Calculated properties

We ran PBE+D3(BJ) on SnMo2WSe8 in P-6m2 and found that its formation energy is -0.44 eV/atom.

We ran DFT (LDA) on FeInPBr in P4mm (remark: doubtful: it includes the strain energy of another functional's geometry) and found that its formation energy is -0.06 eV/atom.

When AlInMgO4 in R3m is calculated with DFT (PBE) (remark: doubtful: it includes the strain energy of another functional's geometry), the formation energy is -2.33 eV/atom.

When NiCo2Ru in P4/mmm is calculated with DFT (PBE), the formation energy is 0.14 eV/atom.

When Pt4GeSi3 in R3m is calculated with DFT (PBEsol), the formation energy is -0.52 eV/atom.

We ran SevenNet-l3i5 (machine-learned potential) on Mn6AlIn in Pm-3 and found that its formation energy is 0.06 eV/atom.

We ran DFT (r2SCAN) on GaTlSTe in Fmmm and found that its formation energy is -0.04 eV/atom.

We ran PET-OMat-S (machine-learned potential) on Ni5FeMn2 in Pmmm and found that its formation energy is -0.08 eV/atom.

When Zr2Sn2SSe7 in P3m1 is calculated with rev-vdW-DF2, the formation energy is -0.89 eV/atom.

When AlAgSc2 in F-43m is calculated with DFT (PBE), the formation energy is -0.08 eV/atom.

We ran DFT (PBE) on TaAs in P6_3/mmc and found that its formation energy is -0.46 eV/atom.

We ran DFT (PBE) on Hf4ZrN5 in R-3m (remark: doubtful: it includes the strain energy of another functional's geometry) and found that its formation energy is -1.91 eV/atom.